CeH7Mg2 (P41212) was studied in r2SCAN meta-GGA, where its total magnetic moment per atom equals 0.10 μ_B/atom.
Within r²SCAN+U, Cl9RbW3 (P-3) is found to have a total magnetic moment per atom of 0.00 μ_B/atom.
Within r²SCAN+U, CaV4O6 (P21/m) is found to have a total magnetic moment per atom of 0.00 μ_B/atom.
Within r²SCAN+U, Fe14O15 (P-1) is found to have a total magnetic moment per atom of 0.00 μ_B/atom.
Within r²SCAN+U, MnNbO8Sn2 (Cmmm) is found to have a total magnetic moment per atom of 0.00 μ_B/atom.
MnO6Sr2Te (I4/m) was studied in r²SCAN+U, where its total magnetic moment per atom equals 0.00 μ_B/atom.
TaSe2 (P-6m2) was studied in r²SCAN+rVV10, where its total magnetic moment per atom equals 0.26 μ_B/atom.
Within r2SCAN meta-GGA, lithium hexafluororhodate(IV) (Li2RhF6) (P42/mnm) is found to have a total magnetic moment per atom of 0.11 μ_B/atom.
Ca2O6TaTi (P21/m) was studied in r²SCAN+U, where its total magnetic moment per atom equals 0.00 μ_B/atom.
O8SnV2W (Cmmm) was studied in r²SCAN+U, where its total magnetic moment per atom equals 0.00 μ_B/atom.
FeSe2V (P-4m2) was studied in r²SCAN+rVV10, where its total magnetic moment per atom equals 0.25 μ_B/atom.
Within r2SCAN meta-GGA, europium(II) carbonate (EuCO3) (Pnma) is found to have a total magnetic moment per atom of 1.40 μ_B/atom.
Within r2SCAN meta-GGA, TaVC2 (R-3m) is found to have a total magnetic moment per atom of 0.00 μ_B/atom.
Within r²SCAN+U, Cr3FeO8Zn2 (R-3m) is found to have a total magnetic moment per atom of 0.00 μ_B/atom.
Within r2SCAN meta-GGA, V3S4 (C2/m) is found to have a total magnetic moment per atom of 0.00 μ_B/atom.
BaNiO6SrW (F-43m) was studied in r²SCAN+U, where its total magnetic moment per atom equals 0.00 μ_B/atom.